Computed values

formula & space group & system & theory & remark & result \\
\hline
cubic BN & #216 & C–Si complex (C_B–Si_B), charge +1, spin 1/2, about Cs symmetry, nucleus: B with 4 N at 1.54 to 1.57 Å, 2.32 Å from the atom with the most spin, mean of 2 alike & hybrid DFT (HSE06) & this charge is never the stable one; in a test radical the isotropic part was over 25% off the all-electron value & isotropic ¹¹B hyperfine coupling a 20.0 MHz; axial ¹¹B hyperfine coupling b (A∥ = a + 2b) 1.54 MHz \\
O vacancy with added H and OH near the interface of SiO2 on Si0.75Ge0.25(001) strained to Si & - & at a depth of 0.3 Å in the Si0.75Ge0.25 from interface 1 & HISS & one site in one model; a lower structure may be missing; not checked against measurements & passivation reaction energy (negative if exothermic) exchanging atoms with H2 molecules and O2 molecules (Fermi level at mid-gap of Si0.75Ge0.25) -4.10 eV; passivation reaction energy (negative if exothermic) from H2O (Fermi level at mid-gap of Si0.75Ge0.25) -1.35 eV \\
reaction Al(dmap)Cl* → Al(dmap)* + Cl* on Al-terminated Ni2Al3(10-11) & - & dmap: 1-dimethylamino-2-propoxide & rev-vdW-DF2 & this method puts whole depositions too far uphill & reaction energy (each species adsorbed separately) 0.02 eV \\
amorphous Ga-Zn mixed oxide with a molar Ga-to-Zn ratio of 1:1 & - & Ga atom (neighbours O at 1.86, 1.88 and 1.92 Å; nearest metal Zn at 2.77 Å; 1.89 Å from the defect) with the most spin in its sphere at an O vacancy holding one H (charge 0; as H on metal; the missing O was bonded to 1 Ga and 2 Zn; nearest metals Zn at 1.6 Å, Ga at 1.9 Å, Zn at 1.9 Å, Ga at 3.3 Å and Ga at 3.4 Å) & HSE06 on r2SCAN geometries & not checked against measurements; a learned potential made the glass; this method's Ga and In couplings were 30 to 70% too small in two measured radicals; the isotropic part lacks core polarization; this form is never the stable one in HSE06 & isotropic ⁶⁹Ga hyperfine coupling 3234 MHz; principal ⁶⁹Ga hyperfine value (smallest in size) 3160 MHz; principal ⁶⁹Ga hyperfine value (middle in size) 3162 MHz; principal ⁶⁹Ga hyperfine value (largest in size) 3381 MHz \\
additional Fe atom in F-doped silica glass (SiOF) with 7% F & - & charge state 0, averaged over the lowest-energy site in each cell & DFT (r2SCAN) & this method missed its lab check; the glass is a bond-switching model & distance from Fe to its nearest atom 1.79 Å \\
tetragonal Ta & #136 & interstitial Pd diffusion & DFT (r2SCAN) & not checked against measurements & solution energy at the highest saddle (against bulk Pd) 3.74 eV \\
hexagonal AlTi2N & #194 & MAX phase, uniaxial tension along [10-10], all other stress components relaxed & DFT (r2SCAN) & - & strain energy (at 1% tensile strain) 1.2 meV/atom; strain energy (at 2.5% tensile strain) 7.4 meV/atom; strain energy (at 5% tensile strain) 27.9 meV/atom; strain energy (at 7.5% tensile strain) 58.5 meV/atom; strain energy (at 10% tensile strain) 96.3 meV/atom; strain energy (at 12.5% tensile strain) 139.0 meV/atom \\
Pca2_1 ZrO2 (001) slab in vacuum (8 cation layers) & - & polar axis: c, cell area: 27 Å², H2O uptake: 2 per face per cell, face labels: as-cut polarization & r2SCAN+rVV10 & not checked against measurements; the film left that phase as it relaxed, and what it became depends on the search & change from the bulk in the spacing between cation layers 6 and 7 (counted from the polarization's positive face) -7.0 % \\
O vacancy with added 2 Cl near the interface of SiO2 on Si(001) (model 2) & - & 0.8 Å from interface 1 on the Si side & TASK & one site in one model; one charge is only metastable; includes a wider rearrangement of the stack; the same calculation in HSE06 missed its lab check & transition level above valence band of Si (+2/0) -1.22 eV; transition level above valence band of Si (+1/0) -2.22 eV; transition level above valence band of Si (0/-1) 2.63 eV \\
clean β-Si3N4(0001) slab & - & surface Si atom (bonded to 3 N, and to C of the adsorbate; 0.2 Å below the adsorbate-free surface's top heavy atom) beside intact adsorbed RuCp2, surface coverage 0.67 nm⁻² & PBEsol ΔSCF on r2SCAN+rVV10 geometries & its lab check passed, but had no case like this; the surface is metastable, as it has a lower form; partly dissociated, with a bond stretched by over 18% & core-level Si 2p3/2 binding-energy shift (relative to the substrate's own line) -0.71 eV \\
GeSe2 glass & - & reaction Ge-Se + HBr → Ge-Br + H-Se of one molecule with one Ge-Se bond, a single typical 2.36 Å bond between the attacked Ge (bound to 4 Se) and the leaving Se (bound to 2 Ge, bond angle 102°) & r2SCAN+rVV10 & not checked against measurements; a learned potential made the glass & energy of the molecule beside the bond before it reacts (relative to the free gas and the empty glass) 0.62 eV \\
bare Ir(111) & - & band of the symmetric Ir-N stretch of NH2 bonded to two Ir (2 modes per cell) at the reacting site after the step N2H4 → NH2* + NH2* (N2H4 dissociates at its N-N bond), 1.0 nm² cell & rev-vdW-DF2 & such values missed their lab check in r2SCAN+rVV10; the product may have lower forms & harmonic wavenumber (intensity-weighted mean) 531 cm-1 \\